Computed values

crystal	method	remark	result
amorphous Ho$_{0.7}$Ta$_{0.3}$O$_{1.8}$ on a 4H-SiC substrate	r2SCAN with hybrid band edges	a learned potential made the glass; 4f levels left out	ΔE$_v$ (barrier for holes) 2.492 eV
MgSe$_{0.375}$S$_{0.625}$–Mg$_{0.5}$Hg$_{0.5}$S heterointerface, (001) orientation, at the in-plane lattice constant of InP	HSE06+SOC	-	conduction band offset E$_c$(Mg0.5Hg0.5S) − E$_c$(MgSe0.375S0.625) -1.427 eV; valence band offset E$_v$(MgSe0.375S0.625) − E$_v$(Mg0.5Hg0.5S) -0.439 eV; calculated energy gap of MgSe0.375S0.625 3.826 eV; calculated energy gap of Mg0.5Hg0.5S 1.959 eV
Dy$_2$O$_3$(110)/Cu$_3$NbS$_4$(110)	r2SCAN+rVV10 with HSE06 band edges	4f levels left out	valence band offset E$_v$(Dy$_2$O$_3$) − E$_v$(Cu$_3$NbS$_4$) -2.08 eV; conduction band offset E$_c$(Dy$_2$O$_3$) − E$_c$(Cu$_3$NbS$_4$) 0.84 eV
Sn(100)/CaPdF$_6$(01-12) Schottky contact	r2SCAN+rVV10 with HSE06 band edges	this method failed a lab check: a barrier's change between two metals on one substrate	E$_c$ − E$_F$ at the interface 0.96 eV; E$_F$ − E$_v$ at the interface 3.48 eV
CoAl/3C-SiC(110)	r2SCAN with HSE06 band edges	this method failed its lab check	E$_c$ − E$_F$ at the interface 0.62 eV; E$_F$ − E$_v$ at the interface 1.60 eV
ZnGa$_2$Te$_4$(100) deposited on BaHCl(001)	r2SCAN+rVV10	-	ideal work of separation (W$_{sep}$) 0.17 J m⁻²; shortest interatomic distance across the interface 3.38 angstrom; interface dipole -0.11 eV
ThCl$_4$(001)/ThOS(001)	r2SCAN+rVV10 with HSE06 band edges	-	valence band offset E$_v$(ThCl$_4$) − E$_v$(ThOS) -2.09 eV; conduction band offset E$_c$(ThCl$_4$) − E$_c$(ThOS) 1.14 eV
La/BAs(110)	r2SCAN with HSE06 band edges	this method failed a lab check: a barrier's change between two contacts on one III–V crystal; this method failed a lab check: a barrier's change between two nitrides or other such compounds on Si or Ge	E$_c$ − E$_F$ at the interface 1.44 eV; E$_F$ − E$_v$ at the interface 0.32 eV
LaRu$_2$(110) deposited on Li$_3$N(10-10)	r2SCAN+rVV10	this method failed a lab check: work of separation	ideal work of separation (W$_{sep}$) 1.82 J m⁻²
amorphous Si$_{0.6}$Ta$_{0.4}$O$_{1.89}$N$_{0.21}$ on a GaN substrate	dielectric-dependent PBE0	a learned potential made the glass	calculated E$_g$ (insulator) 6.298 eV
OsB$_2$/β-Ga$_2$O$_3$(100)	r2SCAN with HSE06 band edges	this method failed its lab check	E$_c$ − E$_F$ at the interface 0.27 eV; E$_F$ − E$_v$ at the interface 3.92 eV
GdScO$_3$(001)/CaHBr(001)	r2SCAN+rVV10 with HSE06 band edges	4f levels left out	valence band offset E$_v$(GdScO$_3$) − E$_v$(CaHBr) 0.62 eV; conduction band offset E$_c$(GdScO$_3$) − E$_c$(CaHBr) 1.75 eV